Simulation summary

gaseous Nb2Br10 in the saturated vapor over solid Nb2Br10, molecular crystal, space group P-1, 1 formula unit per primitive cell by rev-vdW-DF2 (remark: this method missed its lab check on differences between like compounds; melting and decomposition are ignored; this functional's sublimation energies depend on the pseudopotentials) => mole fraction (at the temperature where the vapor pressure is 1 Torr) 4.6e-06
gaseous AsCl2, name: arsenic dichloride by ωB97M-V//ωB97X-D3(BJ) (remark: not checked against measurements) => vertical ionization energy 8.75 eV, adiabatic ionization energy 8.61 eV, vertical electron affinity 1.53 eV
α-cristobalite SiO2(101) slab bearing 4.9 single silanols (≡Si-OH) per square nanometer of surface, loss peak (mostly the O-H stretch of OH bonded to Si) in the infrared difference spectrum (after less before, reacting groups only, field normal to the surface, 20 cm-1 line width) of the step O-H* + Mo(NtBu)2(NMe2)2 → O-Mo(NtBu)2(NMe2)* + HNMe2, 1.6 nm² cell by r2SCAN+rVV10 (remark: not checked against measurements; the product may have lower forms) => infrared intensity lost (per cell, as that of one line of the same height) 2.4 km/mol
HfF4(100), reaction Hf(acac)* + F* + Hacac(g) → Hf(acac)2* + HF(g) at a top Hf atom (originally bonded to 6 F), 1.52 nm² cell by HSE06-D3(BJ)//r2SCAN+rVV10 (remark: not checked against measurements; a state may be metastable) => reaction energy of the ligand's uptake -0.13 eV
amorphous InGaZnO4 (cooled at 3 K/ps), O atom (bonded to 2 Ga and 1 Zn at 1.82 to 2.00 Å), defect-free, quenched sample 7 by r²SCAN (remark: such values missed their lab check; a learned potential made the glass) => quadrupole coupling C_Q of ¹⁷O 4.59 MHz, field-gradient asymmetry η 0.44
T-phase (P4mm) PbZr0.5Ti0.5O3 (001) layer between two grounded Al (001) contacts, 17 cation planes thick, ending in (Zr,Ti)O2, ordered alloy, fcc Al strained to fit the film, abrupt single-domain model by r2SCAN+rVV10 (remark: not checked against measurements; carriers spilled into the film in r2SCAN+rVV10, so barriers and fields reflect a pinned band edge, not the interface) => out-of-plane polarization in the film's middle as a share of the bulk's 107 %
Fe on Mo's site in free-standing monolayer 2H-MoSe2 by dielectric-dependent range-separated hybrid r2SCAN (remark: a charge is only barely stable) => most stable charge with Fermi level in mid gap 0.00 e, highest stable charge 1 e, lowest stable charge -2 e
amorphous phase of In-Ga-Zn-O with 3:1:1 cation stoichiometry, O atom (bonded to 3 In and 1 Zn; 3.74 Å from the defect) at interstitial H (charge +1; as a hydroxyl; nearest metals In at 2.5 Å, Zn at 2.6 Å, In at 2.8 Å, In at 2.8 Å and Zn at 2.8 Å) by HSE06 on r2SCAN geometries (remark: such values missed their lab check; a learned potential made the glass; includes a lasting rearrangement of the glass) => quadrupole coupling C_Q of ¹⁷O -2.32 MHz